[r2SCAN] MnZrF6 (R-3), at the lattice parameters of MnVF6 (remark: without LO-TO splitting): highest-frequency Γ mode without LO–TO splitting = 621 1/cm
[PBEsol] YInO2S (P4mm) (remark: without LO-TO splitting): highest-frequency Γ mode without LO–TO splitting = 546 1/cm
[SevenNet-0 (machine-learned potential)] TaW3 (P4/nmm) (remark: without LO-TO splitting): highest-frequency Γ mode without LO–TO splitting = 156 1/cm
[r²SCAN+D3(BJ)-ATM] CsNaPdH2 (I4mm), +1.5% biaxial strain in the (001) plane (remark: without LO-TO splitting): highest-frequency Γ mode without LO–TO splitting = 1775 1/cm
[r2SCAN] Rh6CuNiAl4 (I4/mmm), (100)-plane biaxial strain: -2.25% (remark: without LO-TO splitting): highest-frequency Γ mode without LO–TO splitting = 395 1/cm
[PET-OMAD-S (machine-learned potential)] ScIrCu (Cmcm) (remark: without LO-TO splitting): highest-frequency Γ mode without LO–TO splitting = 258 1/cm
[PET-MAD-S 1.6 (machine-learned potential)] NaTaF6 (Fm-3m) (remark: without LO-TO splitting): highest-frequency Γ mode without LO–TO splitting = 694 1/cm
[BEEF-vdW] Lu2SiS (R-3m) (remark: without LO-TO splitting): highest-frequency Γ mode without LO–TO splitting = 335 1/cm
[PET-OMat-S (machine-learned potential)] RhCuAs (F-43m) (remark: without LO-TO splitting): highest-frequency Γ mode without LO–TO splitting = 222 1/cm
[PBEsol] MoWGe2Si2 (Cmmm) (remark: without LO-TO splitting): highest-frequency Γ mode without LO–TO splitting = 394 1/cm
[PBEsol] CuV2O6 (P-1) (remark: without LO-TO splitting): highest-frequency Γ mode without LO–TO splitting = 943 1/cm
[r2SCAN] Na2HgF5 (P4/mmm) (remark: without LO-TO splitting): highest-frequency Γ mode without LO–TO splitting = 524 1/cm